Relaxed structures from a DFT study of the ligand transfer F* + SiCl4 → Cl* + SiFCl3, which hands Cl to a top In atom (originally bonded to 6 F; already with 2 Cl in place of as many F) on InF3(01-12)

They can include metastable forms and reference structures, such as a clean host or a free molecule. Learned potentials proposed many of the starting structures, and made any amorphous part.

A slab (Cl6F70In24Si), relaxed in r2SCAN+rVV10 with the first 24 atoms held:
101
Lattice="11.4597 0 0 5.7299 10.2496 0 0 0 27.5" pbc="T T F"
F 4.925 1.24 6.003
F 10.655 1.24 6.003
F 7.801 6.435 6
F 13.531 6.436 6
F 10.554 8.828 6.565
F 16.284 8.828 6.565
F 7.689 9.105 6.56
F 13.419 9.105 6.56
F 5.389 3.709 6.727
F 11.118 3.709 6.727
F 2.524 3.971 6.723
F 8.254 3.971 6.723
In 0.406 0.037 7.272
In 6.136 0.037 7.272
F 1.966 1.437 7.312
F 7.696 1.437 7.312
In 3.796 2.465 7.317
In 9.526 2.465 7.317
In 6.662 5.218 7.319
In 12.392 5.218 7.319
F 4.825 6.239 7.313
F 10.555 6.239 7.314
In 9 7.645 7.278
In 14.73 7.645 7.277
F 4.73 0.995 8.481
F 10.445 0.98 8.476
F 7.573 6.705 8.469
F 13.289 6.714 8.464
F 9.626 8.364 9.129
F 15.351 8.387 9.119
F 6.769 9.593 9.135
F 12.507 9.579 9.117
F 3.687 3.335 9.2
F 9.484 3.325 9.217
F 6.627 4.29 9.175
F 12.337 4.29 9.184
F 11.554 6.727 10.508
F 5.835 6.771 10.48
F 3.001 0.878 10.591
F 8.803 5.89 10.636
F 14.525 5.912 10.6
F 8.753 0.87 10.664
F 5.954 1.765 10.692
F 11.68 1.751 10.718
In 4.084 2.563 11.103
In 9.83 2.572 11.145
In 6.93 5.11 11.077
In 12.688 5.095 11.076
In 9.793 7.642 11.094
In 15.523 7.659 11.075
In 6.95 10.239 11.124
In 12.666 10.238 11.09
F 5.068 4.323 11.523
F 7.958 8.482 11.534
F 13.654 8.457 11.474
F 10.866 9.344 11.563
F 16.616 9.344 11.588
F 2.307 3.444 11.73
F 8.039 3.455 11.654
F 10.908 4.242 11.716
F 4.273 1.784 13.028
F 13.004 5.883 12.984
F 7.17 5.988 12.954
F 4.418 6.916 12.989
F 10.168 6.875 12.998
F 7.053 0.622 13.069
F 1.456 0.671 13.1
F 10.061 1.853 13.114
F 6.286 3.53 13.646
F 14.899 9.312 13.682
F 9.244 9.202 13.853
F 12.069 3.469 14.255
F 8.956 4.087 14.46
F 6.358 8.697 14.597
F 3.554 4.151 14.681
In 7.135 5.055 14.807
In 4.461 7.89 14.831
F 12.048 8.543 14.831
In 4.913 2.554 14.856
In 13.179 5.102 14.881
In 10.154 7.63 14.927
In 13.397 10.114 14.906
In 10.332 2.644 15.015
In 7.801 10.207 14.954
F 11.345 5.994 15.385
F 14.292 6.717 15.401
F 3.205 1.613 15.541
F 8.627 1.573 15.547
F 5.62 6.314 15.514
F 8.473 6.481 15.454
F 5.974 0.915 15.565
F 6.139 3.737 16.127
F 14.793 9.119 16.161
Cl 11.653 0.902 16.257
F 12.826 4.093 16.754
Cl 9.174 9.018 16.766
Cl 10.198 3.808 17.298
Cl 12.802 6.334 18.221
Si 12.105 4.393 18.348
Cl 1.834 2.905 19.096
Cl 10.92 4.694 20.052

A slab (Cl6F70In24Si), relaxed in r2SCAN+rVV10 with the first 24 atoms held:
101
Lattice="11.4597 0 0 5.7299 10.2496 0 0 0 27.5" pbc="T T F"
F 4.925 1.24 6.003
F 10.655 1.24 6.003
F 7.801 6.435 6
F 13.531 6.436 6
F 10.554 8.828 6.565
F 16.284 8.828 6.565
F 7.689 9.105 6.56
F 13.419 9.105 6.56
F 5.389 3.709 6.727
F 11.118 3.709 6.727
F 2.524 3.971 6.723
F 8.254 3.971 6.723
In 0.406 0.037 7.272
In 6.136 0.037 7.272
F 1.966 1.437 7.312
F 7.696 1.437 7.312
In 3.796 2.465 7.317
In 9.526 2.465 7.317
In 6.662 5.218 7.319
In 12.392 5.218 7.319
F 4.825 6.239 7.313
F 10.555 6.239 7.314
In 9 7.645 7.278
In 14.73 7.645 7.277
F 4.721 0.989 8.482
F 10.46 0.996 8.482
F 7.562 6.715 8.464
F 13.287 6.72 8.461
F 9.625 8.372 9.127
F 15.36 8.38 9.119
F 6.769 9.603 9.141
F 12.498 9.582 9.122
F 3.71 3.339 9.196
F 9.453 3.323 9.212
F 6.623 4.295 9.18
F 12.343 4.295 9.183
F 11.566 6.745 10.508
F 5.841 6.768 10.501
F 3.001 0.865 10.633
F 8.752 0.859 10.639
F 8.793 5.908 10.62
F 14.518 5.9 10.599
F 11.682 1.749 10.748
F 5.966 1.757 10.689
In 4.1 2.559 11.093
In 9.82 2.561 11.13
In 6.939 5.107 11.082
In 12.676 5.094 11.089
In 9.8 7.646 11.086
In 15.517 7.644 11.074
In 6.941 10.228 11.139
In 12.672 10.229 11.102
F 13.648 8.441 11.462
F 7.958 8.474 11.537
F 5.091 4.306 11.558
F 10.84 4.289 11.616
F 10.868 9.346 11.586
F 16.604 9.33 11.589
F 2.321 3.444 11.682
F 8.046 3.46 11.68
F 4.287 1.824 13.035
F 7.229 5.922 12.982
F 12.973 5.872 13.008
F 4.397 6.835 12.969
F 10.184 6.885 12.997
F 1.361 0.622 13.144
F 7.118 0.636 13.068
F 9.982 1.863 13.11
F 6.333 3.494 13.708
F 14.874 9.216 13.688
F 12.084 3.408 13.796
F 9.185 9.215 13.842
F 6.24 8.657 14.659
F 3.414 4.06 14.831
In 7.2 5.012 14.848
In 4.362 7.735 14.834
F 12.026 8.667 14.798
In 4.881 2.567 14.886
F 9.092 4.077 14.879
In 12.99 4.966 14.874
In 10.162 7.699 14.901
In 13.466 10.158 14.922
In 10.554 2.608 14.97
In 7.72 10.129 14.983
F 8.447 6.555 15.389
F 3.199 1.511 15.504
F 5.6 6.224 15.494
F 11.377 6.17 15.488
F 14.201 6.538 15.461
F 6.078 1.019 15.569
F 8.842 1.527 15.573
F 6.117 3.753 16.163
F 11.845 3.799 16.224
F 14.783 9.011 16.16
Cl 11.657 0.852 16.369
Cl 9.143 9 16.79
Cl 12.609 9.734 18.181
Cl 4.651 1.953 18.375
Cl 7.91 2.594 18.602
Si 6.444 1.277 19.031
Cl 6.336 1.016 21.033

A slab (Cl6F70In24Si), relaxed in r2SCAN+rVV10 with the first 24 atoms held:
101
Lattice="11.4597 0 0 5.7299 10.2496 0 0 0 27.5" pbc="T T F"
F 4.925 1.24 6.003
F 10.655 1.24 6.003
F 7.801 6.435 6
F 13.531 6.436 6
F 10.554 8.828 6.565
F 16.284 8.828 6.565
F 7.689 9.105 6.56
F 13.419 9.105 6.56
F 5.389 3.709 6.727
F 11.118 3.709 6.727
F 2.524 3.971 6.723
F 8.254 3.971 6.723
In 0.406 0.037 7.272
In 6.136 0.037 7.272
F 1.966 1.437 7.312
F 7.696 1.437 7.312
In 3.796 2.465 7.317
In 9.526 2.465 7.317
In 6.662 5.218 7.319
In 12.392 5.218 7.319
F 4.825 6.239 7.313
F 10.555 6.239 7.314
In 9 7.645 7.278
In 14.73 7.645 7.277
F 4.718 0.985 8.48
F 10.461 0.997 8.483
F 7.563 6.715 8.465
F 13.29 6.718 8.462
F 9.629 8.366 9.129
F 15.351 8.388 9.118
F 6.773 9.602 9.137
F 12.495 9.573 9.119
F 3.715 3.344 9.193
F 9.456 3.331 9.207
F 6.62 4.302 9.183
F 12.339 4.307 9.192
F 11.57 6.747 10.525
F 5.833 6.767 10.494
F 3.006 0.867 10.628
F 8.745 0.862 10.624
F 8.791 5.909 10.626
F 14.505 5.909 10.621
F 5.963 1.761 10.672
F 11.678 1.753 10.744
In 4.101 2.563 11.091
In 9.814 2.561 11.121
In 6.935 5.113 11.088
In 12.668 5.088 11.11
In 9.799 7.646 11.092
In 15.514 7.652 11.071
In 6.944 10.234 11.133
In 12.665 10.234 11.092
F 7.956 8.476 11.531
F 13.654 8.46 11.49
F 5.09 4.309 11.568
F 10.833 4.281 11.635
F 10.866 9.349 11.587
F 16.603 9.341 11.571
F 2.317 3.433 11.677
F 8.037 3.458 11.67
F 4.306 1.824 13.03
F 12.948 5.837 13.037
F 7.217 5.93 12.989
F 4.41 6.875 12.97
F 10.178 6.878 13.002
F 1.368 0.623 13.136
F 7.104 0.671 13.051
F 9.97 1.865 13.102
F 6.346 3.504 13.72
F 14.922 9.291 13.693
F 12.109 3.391 13.828
F 9.184 9.207 13.838
F 6.263 8.652 14.657
F 3.426 4.066 14.829
In 4.367 7.782 14.834
F 12.023 8.687 14.753
In 4.894 2.569 14.882
F 9.074 4.095 14.852
In 7.184 5.036 14.865
In 12.997 4.956 14.926
In 10.171 7.699 14.902
In 13.456 10.185 14.891
In 10.53 2.618 14.956
In 7.729 10.137 14.976
F 8.446 6.569 15.404
F 14.192 6.594 15.366
F 3.21 1.517 15.485
F 5.582 6.247 15.51
F 11.397 6.191 15.523
F 6.069 1.009 15.601
F 8.821 1.552 15.579
F 6.103 3.757 16.18
F 11.775 3.795 16.233
F 14.721 9.033 16.163
Cl 11.646 0.842 16.343
Cl 9.175 9.023 16.788
Cl 14.046 5.21 17.939
Cl 3.119 2.016 18.59
Si 2.219 3.696 19.255
Cl 11.696 3.401 19.453
Cl 3.007 4.23 21.037

A slab (Cl3F69In24), relaxed in r2SCAN+rVV10 with the first 24 atoms held:
96
Lattice="11.4597 0 0 5.7299 10.2496 0 0 0 27.5" pbc="T T F"
F 4.925 1.24 6.003
F 10.655 1.24 6.003
F 7.801 6.435 6
F 13.531 6.436 6
F 10.554 8.828 6.565
F 16.284 8.828 6.565
F 7.689 9.105 6.56
F 13.419 9.105 6.56
F 5.389 3.709 6.727
F 11.118 3.709 6.727
F 2.524 3.971 6.723
F 8.254 3.971 6.723
In 0.406 0.037 7.272
In 6.136 0.037 7.272
F 1.966 1.437 7.312
F 7.696 1.437 7.312
In 3.796 2.465 7.317
In 9.526 2.465 7.317
In 6.662 5.218 7.319
In 12.392 5.218 7.319
F 4.825 6.239 7.313
F 10.555 6.239 7.314
In 9 7.645 7.278
In 14.73 7.645 7.277
F 4.726 1.007 8.483
F 10.47 1.027 8.495
F 7.546 6.726 8.455
F 13.305 6.68 8.481
F 12.358 4.187 9.121
F 9.607 8.341 9.144
F 15.406 8.355 9.108
F 12.498 9.613 9.131
F 3.689 3.352 9.201
F 9.498 3.415 9.164
F 6.638 4.308 9.195
F 6.767 9.629 9.164
F 11.539 6.682 10.428
F 14.62 5.882 10.534
F 3.007 0.901 10.604
F 8.741 0.893 10.581
F 8.817 5.896 10.601
F 5.909 6.779 10.559
F 11.769 1.744 10.703
F 6.002 1.772 10.683
In 12.752 5.09 10.925
In 9.893 2.557 11.005
In 4.129 2.563 11.083
In 6.982 5.088 11.116
In 9.827 7.621 11.12
In 15.568 7.649 11.085
In 12.688 10.231 11.148
In 6.993 10.226 11.192
F 13.68 8.423 11.35
F 10.847 9.361 11.522
F 5.131 4.297 11.576
F 8.021 8.501 11.634
F 16.636 9.349 11.609
F 8.167 3.472 11.675
F 11.009 4.191 11.656
F 2.378 3.514 11.77
F 13.013 5.975 12.785
F 10.107 1.711 12.915
F 4.362 1.78 12.986
F 7.29 5.944 13.003
F 4.438 6.83 12.98
F 10.092 6.794 13.012
F 7.106 0.595 13.108
F 1.551 0.65 13.19
F 6.461 3.528 13.69
F 14.782 9.144 13.68
F 12.115 8.344 13.926
F 9.339 9.164 14.204
F 12.077 3.345 14.271
F 3.613 4.11 14.548
In 13.245 5.007 14.535
F 6.105 8.992 14.584
In 10.289 2.322 14.823
In 5.004 2.535 14.806
In 4.44 7.812 14.827
F 9.085 3.961 14.901
In 7.276 5.064 14.879
In 10.429 7.547 14.947
In 13.213 9.795 14.968
In 7.768 10.204 15.118
F 11.507 5.733 15.342
F 8.609 1.288 15.384
F 14.3 6.529 15.381
F 5.96 0.895 15.526
F 3.246 1.647 15.501
F 5.773 6.378 15.49
F 8.683 6.479 15.472
F 6.133 3.784 16.128
F 14.823 8.976 16.177
Cl 11.649 1.323 16.485
Cl 11.75 8.499 16.785
Cl 8.213 9.071 17.137
